Simulation summary

We ran LAK on bcc elemental tantalum and found that its density of states within about 0.2 eV of the Fermi level is 1.267 states/eV per atom and its mean Fermi velocity is 5.823 10⁵ m/s.